Calculated properties

Q: What does HSE give for substitutional sulfur on the tellurium site (S(Te)) (site 2 of 3) in Cd₃SeTe₂ in P4̄m2, no. 115 (on 1 of 8 sublattice sites)?
A: The ΔE_sub is -0.26 eV.

Task: estimate the HSE06+D3(BJ) result for substitutional copper on the zinc site (Cu(Zn)) in ZnSnCdO₃ in P2₁/m, no. 11 (on 1 of 4 sublattice sites).
Answer: calculated largest eigenvalue gap in the neighborhood of the Fermi level 1.744 eV, calculated gap between the highest occupied and lowest unoccupied levels 1.744 eV, net spin magnetic moment per cell 1 Bohr magnetons and highest spin moment of any atom 0.703 Bohr magnetons

Task: estimate the HSE result for YScPd in P31m.
Answer: density of states within about 0.4 eV of the Fermi energy 0.814 states/eV per atom

Task: estimate the SCAN+rVV10 result for a neutral selenium vacancy (V(Se)) in NpOSe in P4/nmm, no. 129 (periodic cell with 24 atoms) (remark: doubtful).
Answer: density of states within about 0.4 eV of the Fermi energy 1.889 states/eV per atom and spin polarisation near the Fermi level 99.99 %

Task: estimate the GGA-PBEsol result for a (111)-oriented film of Ni₆Y₂B (~9 Å thick, indexed on the ordered crystal's axes, outermost Y replaced by Er).
Answer: density of states within about 0.2 eV of the Fermi energy 1.109 states/eV per atom, spin polarisation near the Fermi level -67.47 % and highest spin moment of any atom 2.582 Bohr magnetons

Q: What does MACE-MPA-0 (machine-learned potential) give for a neutral Al-on-Ga antisite (site 1 of 2) in InGa2Al5P8 in Pm (32-atom cell, from the pure elements)?
A: The formation enthalpy is -0.41 eV.

Task: estimate the mBEEF result for the (112̄0) facet of SnNiSb₂ in P3m1, no. 156 (8.2-Å-thick slab).
Answer: electron work function 4.44 eV

Q: What does GGA-PBEsol give for the (100) facet of NpAsTe in P4/nmm, no. 129 (6.1-Å-thick slab)?
A: The γ_surf is 1.12 J m-2.

Q: What does MACE-MPA-0+D3(BJ) (machine-learned potential) give for a two-dimensional crystal of LaHBr₂ in P6₃/mmc, no. 194 (1-layer-thick film)?
A: The enthalpy of formation is -1.85 eV/atom.

Task: estimate the r²SCAN result for SnCr₃ in Pm3̄n, no. 223.
Answer: cell volume per atom 13.5 Å3/atom

Q: What does PET-OMat-S (machine-learned potential) give for neutral cobalt on the manganese site (Co(Mn)) (site 3 of 3) in Co₃Mn₅ in Cmmm, no. 65 (32-atom supercell, Mn-rich conditions)?
A: The formation enthalpy is 0.62 eV.

Task: estimate the GGA-PBEsol result for the (112̄0) facet of Al₂Cu₄Ni in R3m, no. 160 (4.0-Å-thick slab).
Answer: electron work function 4.55 eV

Task: estimate the AM05 result for Ga₁₀Fe₂TaHf in I4/mmm, no. 139 (remark: doubtful: it includes the strain energy of another functional's geometry).
Answer: alloy formation enthalpy from the P4/mmm parent compounds TaFeGa₅ and HfFeGa₅ -0.850 meV/atom

Q: What does r²SCAN+SOC give for the (100) surface of TaNb8 in I4/mmm (19.6 Å film)?
A: The density of states within about 0.2 eV of the Fermi energy is 1.200 states/eV per atom.

Q: What does GGA-PBEsol give for MnFe5Ni4 in P4mm?
A: The total magnetic moment per atom is 1.55 μB/atom.

Task: estimate the r²SCAN+D3(BJ) result for a two-dimensional crystal of SnIrSe₄ in C2/m, no. 12 (4-layer).
Answer: electron work function 5.94 eV